Simulation summary

When the Zr-Ir-Pd-Al compound Zr3Ir2PdAl3 (P-62m, No. 189) is calculated with MACE-MPA-0 (machine-learned potential), the lowest optical phonon at the zone centre (negative if imaginary) is 93.06 cm⁻¹.